DFT results

monoclinic ZrO₂ (space group No. 14), Fe replacing Zr, charge 0, spin 2, about C1 symmetry, nucleus: O with 1 Fe at 1.88 Å and 2 Zr at 2.10 Å, 1.88 Å from the atom with the most spin / HSE06 (remark: the ground state is unsure) / local p-channel spin population (PAW-sphere projection) -0.045 electrons
α-quartz SiO₂ (space group No. 154), Os replacing Si, charge +1, spin 1/2, about C2 symmetry, nucleus: O with 1 Si at 1.67 Å and 1 Os at 1.83 Å, 1.83 Å from the atom with the most spin, mean of 2 alike / HSE06 / local p-channel spin population (PAW-sphere projection) 0.062 electrons
Si₂N₂O (space group No. 36), vacancy–H defect pair (V_N–Hᵢ), charge +1, spin 1/2, about C1 symmetry, nucleus: N with 3 Si at 1.69 to 1.74 Å, 1.69 Å from the atom with the most spin / HSE06 (remark: this charge is never the stable one) / local p-channel spin population (PAW-sphere projection) 0.056 electrons
monoclinic HfO₂ (space group No. 14), Fe replacing Hf, charge +1, spin 5/2, about C1 symmetry, nucleus: O with 1 Fe at 1.80 Å and 2 Hf at 2.15 to 2.19 Å, 1.8 Å from the atom with the most spin / HSE06 / local p-channel spin population (PAW-sphere projection) 0.092 electrons
β-Si₃N₄, Sn replacing Si, charge -1, spin 1/2, about Cs symmetry, nucleus: N with 2 Si at 1.67 to 1.69 Å and 1 Sn at 2.05 Å, 2.05 Å from the atom with the most spin, mean of 2 alike / HSE06 (remark: this charge is never the stable one) / local p-channel spin population (PAW-sphere projection) 0.071 electrons
alpha-Al₂O₃, Cu replacing Al, charge +1, spin 1/2, about C1 symmetry, nucleus: O with 1 Cu at 1.86 Å and 3 Al at 1.90 to 2.05 Å, 1.86 Å from the atom with the most spin / HSE06 / local p-channel spin population (PAW-sphere projection) -0.028 electrons
wurtzite ZnO (space group No. 186), Al–vacancy defect pair (Al_Zn–V_Zn), charge 0, spin 1/2, about C1 symmetry, nucleus: O with 4 Zn at 1.97 to 1.99 Å, 3.0 Å from the atom with the most spin / HSE06 / local p-channel spin population (PAW-sphere projection) 0.027 electrons
beta-Ga2O3 (space group C2/m), Si on Ga's site next to interstitial O, charge 0, spin 1/2, on the Ga site with 4 O at a mean 1.84 Å, about C1 symmetry, nucleus: O with 1 Si at 1.70 Å, part of the defect and with the most spin / HSE06 (remark: this charge is never the stable one) / local p-channel spin population (PAW-sphere projection) 0.586 electrons
ordered Hf₀.₅Zr₀.₅O₂ (space group No. 7), oxygen–zirconium divacancy (V_O–V_Zr), polar orthorhombic phase, Hf and Zr in alternate (001) planes, charge -3, spin 1/2, on the O site with 1 Hf and 2 Zr at a mean 2.11 Å, about C1 symmetry, nucleus: O with 2 Zr at 2.09 to 2.27 Å and 2 Hf at 2.12 to 2.25 Å, 2.09 Å from the atom with the most spin / HSE06 / local p-channel spin population (PAW-sphere projection) 0.008 electrons
InGaZnO₄ (space group No. 10), In vacancy, Ga and Zn ordered in rows, charge 0, spin 1/2, on the In site with 6 O at a mean 2.19 Å, about C1 symmetry, nucleus: O with 2 Ga at 1.87 to 1.91 Å and 1 Zn at 2.00 Å, 2.76 Å from the atom with the most spin / HSE06 (remark: the state is in doubt) / local p-channel spin population (PAW-sphere projection) 0.013 electrons
4H-SiC (space group P63mc), vacancy of Si next to interstitial O, 4H polytype, charge +1, spin 1/2, on the hexagonal site of Si, about Cs symmetry, nucleus: O with 3 C at 1.65 to 1.66 Å, part of the defect, 2.6 Å from the atom with the most spin / HSE06 (remark: a lower, rearranged state exists) / local p-channel spin population (PAW-sphere projection) 0.016 electrons
rutile TiO2 (space group P42/mnm), Cu on Ti's site, charge 0, spin 3/2, about C1 symmetry, nucleus: O with 3 Ti at 1.93 to 2.03 Å, 4.58 Å from the atom with the most spin, mean of 2 alike / HSE06 (remark: a lower, rearranged state exists) / local p-channel spin population (PAW-sphere projection) 0.019 electrons